DFT results

YScO3 (Pnma) by diffusion Monte Carlo on cohesion (with LDA's fixed nodes) → DMC atomization energy per atom 7.26 eV atom⁻¹